Computed values

formula, symmetry, system, functional, result
CuCo2, P-6m2, -, WC, "near-Fermi-level density of states (DOS, window half-width ≈ 0.4 eV) 0.896 states/eV per atom; spin polarization near the Fermi level -58.24 %; largest local spin magnetic moment μ_spin 1.693 Bohr magnetons"
HfZrTi2Si8, Cm, under 8 GPa pressure, DFT-PBE, "near-Fermi-level density of states (DOS, window half-width ≈ 0.4 eV) 0.260 states/eV per atom"
SrEu, Cmmm, +3% shear strain between [010] and [001], DFT-r2SCAN, "near-Fermi-level density of states (DOS, window half-width ≈ 0.4 eV) 1.481 states/eV per atom; largest local spin magnetic moment μ_spin 7.296 Bohr magnetons"
IrPd2Ni5Si8, Pm, -, DFT-PBE, "near-Fermi-level density of states (DOS, window half-width ≈ 0.4 eV) 0.307 states/eV per atom"
Ta3AlC2, P63/mmc, "-2.25% uniaxial strain along [0001], other dimensions held", DFT-r2SCAN, "near-Fermi-level density of states (DOS, window half-width ≈ 0.4 eV) 0.181 states/eV per atom; ΔE vs. the undeformed cell 9.043 meV/atom; axial stress under uniaxial loading (tensile positive) -9.698 GPa"
Zr2PbSi3, C2/m, -, rSCAN, "near-Fermi-level density of states (DOS, window half-width ≈ 0.4 eV) 0.312 states/eV per atom"
CoNi4Si10, C2/m, "(001) biaxial strain, ε_∥ = +1%, ε_⊥ = 0", DFT-PBE, "near-Fermi-level density of states (DOS, window half-width ≈ 0.4 eV) 0.241 states/eV per atom; ΔE vs. the undeformed cell 2.733 meV/atom; mean biaxial stress (tension positive) 3.231 GPa"
W2MoS6O3, Cmmm, -, DFT-PBE, "near-Fermi-level density of states (DOS, window half-width ≈ 0.4 eV) 0.317 states/eV per atom"